First-principles data

At the GGA-PBE level, ordered Rb0.6Na0.4Br [I4/mmm, no. 139] (+1.5% biaxial strain in the (001) plane) shows a hole effective mass (harmonic mean over directions) of 1.816 m0, a strain-induced change in total energy of 1.582 meV atom⁻¹ and a mean in-plane stress (negative in compression) of 0.428 GPa. At the LDA level, Cs3Ca2Cl7 [I4/mmm, no. 139] (remark: doubtful) shows a hole effective mass (harmonic mean over directions) of 2.268 m0. According to GGA-PBEsol, InSc3O6 [Cm, no. 8] (+1.2% biaxial strain in the (010) plane) has a hole effective mass (harmonic mean over directions) of 2.671 m0, a strain-induced change in total energy of 3.180 meV atom⁻¹ and a mean in-plane stress (negative in compression) of 3.432 GPa. According to GGA-PBE, ScGe2SbTe5 [P3m1, no. 156] (+0.5% biaxial strain in the (0001) plane) has a hole effective mass (harmonic mean over directions) of 0.125 m0. According to GGA-PBEsol, SrReH9 [P63/mmc, no. 194] has a hole effective mass (harmonic mean over directions) of 0.577 m0. According to GGA-PBE, ordered MgGe0.5Si0.5O3 [R3, no. 146] (R3 order with 12% unlike pairs) has a hole effective mass (harmonic mean over directions) of 2.337 m0 and an E − E(R3 order, 25% unlike pairs) of 113.9 meV atom⁻¹. According to GGA-PBE, Pb3Ti2SnO9 [Cm, no. 8] (+4.5% shear strain between [001] and [010]) has a hole effective mass (harmonic mean over directions) of 0.532 m0. According to GFN1-xTB (tight binding), ordered W0.75Mo0.25SSe [Pm, no. 6] (+1.5% uniaxial strain along [010], other dimensions held) has a hole effective mass (harmonic mean over directions) of 0.743 m0, a strain-induced change in total energy of 2.145 meV atom⁻¹ and a tension-positive uniaxial stress of 2.512 GPa. According to GGA-PBE, ordered Mg0.5Zn0.5Al2O4 [F-43m, no. 216] (+1.5% biaxial strain in the (001) plane) has a hole effective mass (harmonic mean over directions) of 1.060 m0, a strain-induced change in total energy of 3.230 meV atom⁻¹ and a mean in-plane stress (negative in compression) of 3.630 GPa. According to GLLB-SC, chalcopyrite-type NaPN2 (-1.6% biaxial strain in the (001) plane) (remark: doubtful) has a hole effective mass (harmonic mean over directions) of 2.572 m0. According to GGA-PBE, 2H-aluminum phosphide has a hole effective mass (harmonic mean over directions) of 0.439 m0, an isotropic shear modulus μ (Hill approximation) of 45.44 GPa, a modulus of elasticity (Hill average) of 115.2 GPa, an elastic stiffness c11 of 149.5 GPa and an elastic stiffness c12 of 56.20 GPa. According to GGA-PBEsol, ordered YSc0.5In0.5N2 [P2/m, no. 10] (-0.8% biaxial strain in the (001) plane) has a hole effective mass (harmonic mean over directions) of 0.416 m0, a strain-induced change in total energy of 2.236 meV atom⁻¹ and a mean in-plane stress (negative in compression) of -3.270 GPa.